Computed values

formula; case; method; remark; result
amorphous WO3 surface bearing 4.1 OH groups per square nanometer, a model of the native oxide on W metal; reaction O-H* + HfCl4 → O-HfCl3* + HCl, in-plane cell area 1.46 nm²; r²SCAN+rVV10; "not checked against measurements; one patch of a glass that a learned potential made"; "reaction energy (from the separated reactants to the adsorbed products) -1.03 eV; reaction energy (from the separated reactants to the separated products) -0.73 eV; desorption energy of the gaseous product 0.30 eV"
Si(100)-(2×1), with one H on each dimer atom; "reaction Mo(PhEt)2 → Mo(PhEt)* + PhEt (with further changes of bonds; Mo(PhEt)2 = bis(ethylbenzene)molybdenum), 1.18 nm² cell"; r²SCAN+rVV10; "not checked against measurements; a structure isn't fully relaxed; other bonds change too"; reaction energy (from the separated reactants to the separated products) -0.41 eV
SiHF(ads) → SiF(ads) + H(ads) on Si-terminated NiSi2(111); -; optB88-vdW//rev-vdW-DF2; not checked against measurements; reaction energy (each species adsorbed separately) 0.10 eV
CH2N(a) → HCN(a) + H(a) on the Ru(0001) facet; -; rev-vdW-DF2; not checked against measurements; reaction energy (each species adsorbed separately) 0.12 eV
elementary step cyclo[CH2CH2CH2CH2CHCH]* → cyclo[CH2CH2CH2CHCHCH]* + H* on the Mo(321) surface; -; optB88-vdW//rev-vdW-DF2; not checked against measurements; reaction energy (each species adsorbed separately) -0.77 eV
the reaction RuH2(PF3)3* → RuH2(PF3)2* + PF3* on Ru/Si-terminated CsCl-type RuSi(110); -; optB88-vdW//rev-vdW-DF2; this method puts whole depositions too far uphill; reaction energy (each species adsorbed separately) -0.37 eV
surface step cyclo[CCHCHCHCHCH]* → cyclo[CCCHCHCHCH]* + H* on the Si-terminated C54-TiSi2(111) surface; -; rev-vdW-DF2; not checked against measurements; reaction energy (each species adsorbed separately) -0.10 eV
reaction SiH2OC(CH3)(CHC(CH3)(O))* → acac* + SiH2* on Ni/Si-terminated NiSi(010) (axes b < a < c); acac: acetylacetonate; r²SCAN+rVV10//rev-vdW-DF2; not checked against measurements; reaction energy (each species adsorbed separately) -0.63 eV
surface reaction BOC(CH3)(CHC(CH3)(O))(ads) → acac(ads) + B(ads) on Ir(211); acac: acetylacetonate; r²SCAN+rVV10//rev-vdW-DF2; not checked against measurements; reaction energy (each species adsorbed separately) 0.06 eV
a-HfO2 slab with 6.7 surface OH per nm²; "reaction [I]* + HfCp(NMe2)3 → NMe2* + [I]Hf(C5H5)(NMe2)2 (HfCp(NMe2)3 = (cyclopentadienyl)tris(dimethylamido)hafnium) at a full inhibitor layer of iodoethane (bound by EtI → C2H5* + I*; 1.7 per nm²), less one molecule per cell,, in-plane cell area 1.19 nm²"; r²SCAN+rVV10; "not checked against measurements; one patch of a glass that a learned potential made; other bonds change too"; reaction energy (from the separated reactants to the separated products) -0.64 eV
reaction CH3C(CH2)CH2* → tmm* + H* on Si-terminated tetragonal WSi2(112); tmm: trimethylenemethane; RPBE//rev-vdW-DF2; not checked against measurements; reaction energy (each species adsorbed separately) -0.29 eV
NHNH(a) → 2 NH(a) over W(110); -; r²SCAN+rVV10//rev-vdW-DF2; not checked against measurements; reaction energy (each species adsorbed separately) -2.78 eV
CH2NH2_ads → CHNH2_ads + H_ads on silicon-terminated tetragonal MoSi2(112); -; r²SCAN+rVV10//rev-vdW-DF2; "not checked against measurements; the surface itself rearranges"; reaction energy (each species adsorbed separately) 0.30 eV
CF3CO(a) → CF2CO(a) + F(a) on the Rh(211) facet; -; r²SCAN+rVV10//rev-vdW-DF2; "not checked against measurements; the slab's lower magnetic state isn't used"; reaction energy (each species adsorbed separately) -0.89 eV
Si(001)-(2×1):H surface, apart from the reacting sites; reaction I* + H* → HI(g) (recombinative desorption) at facing atoms of two dimer rows (Si-I and Ge-H), in-plane supercell area 2.36 nm²; r²SCAN+rVV10; "not checked against measurements; a state with two lone dangling bonds may have a lower, spin-polarized form"; reaction energy (to the separated products) 3.02 eV
methylated amorphous SiO2 with 2.8 Si-CH3/nm² and 1.4 OH/nm² (model of SiOCH); reaction O-H* + SiHCl3 → O-SiCl3* + H2, in-plane cell area 1.45 nm²; HSE06-D3(BJ)//r²SCAN+rVV10; "not checked against measurements; one patch of a glass that a learned potential made; the slab may have a lower form"; "reaction energy (from the separated reactants to the adsorbed products) -1.40 eV; reaction energy (from the separated reactants to the separated products) -1.29 eV; desorption energy of the gaseous product 0.10 eV"